Simulation summary

1. Al₂O₆SiZn [#14]: DFT (r2SCAN) volume per atom 10.1 A^3/atom
2. HN₂SiTa [#156], (11-20)-oriented surface: r²SCAN+rVV10 γ_surf 2.67 J m-2
3. As₂Ba₅C [#62]: DFT (r2SCAN) volumetric mass density 5.28 g cm⁻³, formation energy ΔEcp relative to the most competing phases 175 meV/atom, cohesive energy Ec 3.64 eV per atom
4. Ta4Nb2Fe7H3 [R32], double counting: fixed, bands: r2scan, kelvin: 600: r²SCAN+DMFT at 600 K with a fixed double counting, paramagnetic Eg (DMFT, paramagnetic) 0.0 eV, largest PM-state long-lived site magnetic moment along one axis calculated with DMFT 0.94 μ_B
5. GeSeTe [#14]: r²SCAN+rVV10 volumetric mass density 5.00 g cm⁻³, formation energy ΔEcp relative to the most competing phases 27 meV/atom, cohesive energy Ec 3.24 eV per atom; vs measured: GeSeTe (β): density 5.2 g/cm³ (phase obtained by shock compression)
6. Ba₃CaGeN₄ [#198]: DFT (r2SCAN) enthalpy of formation -0.55 eV per atom
7. Ni₂IrO₅ (nickel iridium oxide) [#52]: r²SCAN+U volume per atom 10.0 A^3/atom
8. SrY₂ZnO₅ (strontium yttrium zinc oxide) [#11]: DFT (r2SCAN) volumetric mass density 5.14 g cm⁻³, formation energy ΔEcp relative to the most competing phases 91 meV/atom, cohesive energy Ec 5.95 eV per atom
9. KTlHg₂Te₄ (potassium thallium mercury telluride) [#121], (103)-oriented surface: r²SCAN+rVV10 (remark: perhaps lowered by a distortion) γ_surf 0.18 J m-2
10. InGe3N3 [Pm]: DFT (r2SCAN) enthalpy of formation -0.05 eV per atom
11. As₂Se₃ [#12]: r²SCAN+D4 elastic shear modulus 15 GPa, modulus of elasticity 36 GPa; vs measured: As2Se3 (amorphous): shear modulus 7 GPa, Young's modulus 17.39 GPa
12. TiMn2C [P4/nmm]: DFT (r2SCAN) volumetric mass density 5.83 g cm⁻³, formation energy ΔEcp relative to the most competing phases 16 meV/atom, cohesive energy Ec 5.16 eV per atom, density of states at the Fermi level 0.40 per eV per atom
13. PtAgC (platinum silver carbide) [#147]: DFT (r2SCAN) volume per atom 14.1 A^3/atom
14. KLiO₂ (potassium lithium oxide) [#59]: DFT (r2SCAN) volumetric mass density 2.36 g cm⁻³, formation energy ΔEcp relative to the most competing phases 112 meV/atom, cohesive energy Ec 3.31 eV per atom
15. YV6W [I4/mmm]: DFT (r2SCAN) volume per atom 15.7 A^3/atom
16. CrWF₆ (chromium tungsten fluoride) [#155]: r²SCAN+U volumetric mass density 5.63 g cm⁻³, formation energy ΔEcp relative to the most competing phases 6 meV/atom
17. CdK₄PSb [#160]: DFT (r2SCAN) B0 15 GPa
18. Li2Sc3P3S [R3m]: DFT (r2SCAN) enthalpy of formation -1.55 eV per atom
19. ILa₄O₄Sb [#12]: r²SCAN+D4 volumetric mass density 6.39 g cm⁻³
20. Ag₂As₂O₇Sr [#5]: AFQMC on cohesion (with the RPA's size correction) atomisation energy per atom calculated with AFQMC 4.26 eV per atom, correlation share of E_coh 48 %
21. GaNbTe₃ (gallium niobium telluride) [#36]: r²SCAN+rVV10 (remark: the magnetic order is undecided) magnetic moment 0.10 μ_B/atom
22. At₆CdFr₂Sr [#14]: hybrid DFT (HSE06) computed band gap 2.44 eV
23. Ti₅NiN (titanium nickel nitride) [#62]: DFT (r2SCAN) volume per atom 14.5 A^3/atom
24. Tl₄Os₃TaO₁₂ (thallium osmium tantalum oxide) [#5]: r²SCAN+rVV10 net magnetic moment per magnetic atom with unconstrained spin directions 0.00 μ_B